{"formula": "Cu2ZnGeSeS3", "sg": "Cm", "case": "(010) surface", "xc": "r2SCAN+rVV10", "surface energy σ [J m⁻²]": 0.71}
{"formula": "CsAlSe2(110) slab", "sg": "C2/c", "xc": "r2SCAN+rVV10", "surface energy σ [J m⁻²]": 0.21}
{"formula": "YHf5N4(201) slab", "sg": "C2/m", "xc": "r2SCAN meta-GGA", "surface energy σ [J m⁻²]": 2.07}
{"formula": "HfZnAl(011) slab", "sg": "Imma", "xc": "DFT (PBEsol)", "surface energy σ [J m⁻²]": 1.85}
{"formula": "Ru2Ir5(0001) slab", "sg": "R-3m", "xc": "r2SCAN meta-GGA", "surface energy σ [J m⁻²]": 2.27}
{"formula": "KAg2Te2", "sg": "I4/mmm", "case": "(102) surface", "xc": "r2SCAN+rVV10", "surface energy σ [J m⁻²]": 0.40}
{"formula": "In3AsSe3(100) slab", "sg": "Cm", "xc": "r2SCAN+rVV10", "remark": "may be polar", "surface energy σ [J m⁻²]": 0.62}
{"formula": "LaNi3Cu2", "sg": "P6/mmm", "case": "(21-32) surface, no spin", "xc": "r2SCAN meta-GGA", "surface energy σ [J m⁻²]": 1.74}
{"formula": "NiAs-type chromium monoantimonide(10-12) slab", "xc": "r2SCAN meta-GGA", "surface energy σ [J m⁻²]": 0.99}
{"formula": "Y3Sc2Ge3(10-10) slab", "sg": "P6_3/mcm", "xc": "r2SCAN meta-GGA", "surface energy σ [J m⁻²]": 1.29}
{"formula": "La27Ir17Si(-111) slab", "sg": "P1", "xc": "r2SCAN meta-GGA", "surface energy σ [J m⁻²]": 0.78}
{"formula": "Bi2Ga4S9", "sg": "P21/m", "case": "(101) surface", "xc": "r2SCAN+rVV10", "surface energy σ [J m⁻²]": 0.36}
{"formula": "Ba2Rh2Pb(013) slab", "sg": "Immm", "xc": "r2SCAN meta-GGA", "surface energy σ [J m⁻²]": 0.60}
{"formula": "CsLu2CuSe4(130) slab", "sg": "Cmcm", "xc": "r2SCAN meta-GGA", "surface energy σ [J m⁻²]": 0.37}
{"formula": "tristrontium dinitride (Sr3N2)", "sg": "Ia-3", "case": "(110) face", "xc": "r2SCAN meta-GGA", "remark": "may be polar", "surface energy σ [J m⁻²]": 0.71}
{"formula": "TlBi4Cu3W8O32(1-10) slab", "sg": "P-1", "xc": "r2SCAN meta-GGA", "surface energy σ [J m⁻²]": 0.40}
{"formula": "LaSnGe(021) slab", "sg": "Cmcm", "xc": "r2SCAN meta-GGA", "surface energy σ [J m⁻²]": 0.73}
{"formula": "C49 hafnium disilicide(131) slab", "xc": "DFT (PBEsol)", "surface energy σ [J m⁻²]": 1.75}
{"formula": "Bi2GeO5(311) slab", "sg": "Cmc2_1", "xc": "r2SCAN meta-GGA", "surface energy σ [J m⁻²]": 0.78}
{"formula": "LiBiMgO4(100) slab", "sg": "Imma", "xc": "r2SCAN meta-GGA", "surface energy σ [J m⁻²]": 1.01}
{"formula": "La8Sn5Bi(301) slab", "sg": "I-4", "xc": "r2SCAN+rVV10", "surface energy σ [J m⁻²]": 1.05}
{"formula": "chalcopyrite ZnGeP2", "sg": "I-42d", "case": "(211) surface", "xc": "r2SCAN+rVV10", "surface energy σ [J m⁻²]": 1.12}
{"formula": "LaNiAl6", "sg": "P4/mmm", "case": "(103) surface, no spin", "xc": "r2SCAN meta-GGA", "surface energy σ [J m⁻²]": 1.32}
{"formula": "Ag4TeSe2(11-1) slab", "sg": "P1", "xc": "r2SCAN+rVV10", "surface energy σ [J m⁻²]": 0.52}